Simulation summary

At the PBE+D3(BJ) level, W$_2$Mo$_2$S$_5$Se$_3$ (P3m1, trigonal) shows a unit-cell edge length a of 3.198 Å, a unit cell dimension c of 24.70 Å, a density of 7.259 g/cc and a mean nearest-neighbour distance of 2.448 Å.
According to PET-OMAD-S (machine-learned potential), the zirconium molybdenum nitride Zr$_2$MoN$_3$ (P$\bar{3}$m1, trigonal) (-2% biaxial strain parallel to (0001)) has an E$_{strain}$ of 9.981 meV per atom and an average of the two in-plane principal stresses (tension taken as positive) of -6.027 GPa.
At the GGA-PBEsol level, Na$_4$H$_3$F (Pm$\bar{3}$m, cubic) (-1% [110] uniaxial strain) shows a density of 1.782 g/cc, a mean nearest-neighbour distance of 2.363 Å, a shortest H nearest-neighbour distance of 2.363 Å, a first-shell H bond distance (max.) of 2.378 Å and an average transverse strain of 0.196 %.
At the GGA-PBE level, MgGeN$_2$ (R3m, rhombohedral) (remark: without LO-TO splitting) shows a highest optical phonon frequency at Γ of 773 cm⁻¹.
According to optB88-vdW, TiHfGe$_2$Si$_2$ (C2, monoclinic) (lattice parameters set to TiTaGe$_2$Si$_2$ values) has a DOS within ~0.2 eV of E$_F$ of 0.341 states/eV per atom.
At the DFT-LDA level, HfZrS3Se (P3m1) (+1% uniaxial strain along [0001]) (remark: doubtful: the gap is so narrow that the bands may be inverted) shows a m$_e$* of 0.47 m0.
At the GGA-PBEsol level, NbSiC$_2$ (P3m1, trigonal) (remark: doubtful: it includes the strain energy of another functional's geometry) shows a formation energy of 0.06 eV per atom.
According to GGA-PBEsol, the Pt-In-Al compound PtInAl$_2$ (P$\bar{3}$m1, trigonal) has a formation energy of -0.46 eV per atom.
According to PBEsol+D3(BJ), the cesium antimonide CsSb$_2$ (Fd$\bar{3}$m, cubic) (remark: doubtful: it includes the strain energy of another functional's geometry) has a formation energy of -0.31 eV per atom.
According to PET-OMAD-S (machine-learned potential), HfTaC2 (P4/mmm) (at 15 GPa) has a min. optical phonon freq. at Γ (imag. as negative) of 162.1 cm⁻¹.
At the rev-vdW-DF2 level, CoGeH$_3$ (Cmcm, orthorhombic) shows a calculated band gap of 0.00 eV.
According to GGA-PBE, ZnSiN2 (R3m) (-1.2% biaxial strain in the (0001) plane) has a calculated band gap of 0.83 eV.